At the PET-OMat-S (machine-learned potential) level, Nb5As6 in P63/mcm shows a heat of formation of -0.4 eV per atom.